Simulation summary

[PBEsol] Si7C3 (Imm2), at a pressure of 8 GPa: longest C bond length in the first coordination shell = 1.928 Å, ΔV/V0 = -5.577 %
[PBEsol] LiC (Immm), biaxial ε∥ = -2.4%, (001) plane: longest C bond length in the first coordination shell = 1.256 Å, strain perpendicular to the (001) plane = 0.928 %
[PBE] GeTiCSn (Pmm2): longest C bond length in the first coordination shell = 2.169 Å
[PBE] Ge2COS (Cc), biaxial ε∥ = +0.75%, (001) plane: longest C bond length in the first coordination shell = 1.894 Å, strain perpendicular to the (001) plane = -0.144 %
[PBEsol] CSi7 (Amm2): longest C bond length in the first coordination shell = 2.114 Å
[r2SCAN] Sn2Si4C3Ge3 (Cm), biaxial ε∥ = +2.4%, (010) plane: longest C bond length in the first coordination shell = 2.356 Å, strain perpendicular to the (010) plane = -1.260 %
[PBEsol] Zr2Ta3C5 (C2/m), biaxial ε∥ = +1.5%, (001) plane: longest C bond length in the first coordination shell = 2.336 Å, strain perpendicular to the (001) plane = -0.759 %
[PBEsol] Hf3TiC4 (Pmmm), -1% biaxial strain in the (001) plane: longest C bond length in the first coordination shell = 2.304 Å, strain perpendicular to the (001) plane = 0.541 %
[r2SCAN] Nb3CN2 (C2/m), [001] axis strained uniaxially by +1.2%: longest C bond length in the first coordination shell = 2.203 Å, average transverse strain = -0.355 %
[PBEsol] YRe2SiC (Cmcm), -1.5% uniaxial strain along [100]: longest C bond length in the first coordination shell = 1.932 Å, average transverse strain = 0.505 %
[r2SCAN] Ta5NbC6 (C2/m), [100] axis strained uniaxially by -0.8%: longest C bond length in the first coordination shell = 2.252 Å, average transverse strain = 0.204 %
[PBE] Mo6C5 (C2/m), biaxial ε∥ = +0.8%, (001) plane: longest C bond length in the first coordination shell = 2.252 Å, strain perpendicular to the (001) plane = -0.598 %
[PBE] Si6C5Ge (Cm), biaxial ε∥ = +1%, (001) plane: longest C bond length in the first coordination shell = 2.049 Å, strain perpendicular to the (001) plane = -0.281 %
[PBE] NbW3C4 (Imm2), biaxial ε∥ = +1.5%, (100) plane: longest C bond length in the first coordination shell = 2.277 Å, strain perpendicular to the (100) plane = -0.935 %
[PBEsol] Ge3Si2C3 (Pm), +2.4% biaxial strain in the (100) plane: longest C bond length in the first coordination shell = 2.063 Å, strain perpendicular to the (100) plane = -1.958 %
[PBE] Si4CGe3 (Pm), +3.6% uniaxial strain along [001]: longest C bond length in the first coordination shell = 2.227 Å, average transverse strain = -0.484 %